DFT results

Formula & Symmetry & Case & Functional & Clean-limit coherence length (r2SCAN, with any SOC correction) [nm] & Spread of the SC gap Δ(k) over the FS (r2SCAN, incl. any SOC correction) [%] & Electron–phonon coupling constant times mean square phonon energy (r2SCAN, including any spin–orbit correction) [meV²] \\
\hline
Hf$_2$Ti$_2$N$_3$Cl$_2$ & P$\bar{3}$m1, #164 & spin-orbit: if heavy & Eliashberg theory (on r2SCAN's linear response, with PBEsol's spin-orbit correction) & 111 & 50 & 562 \\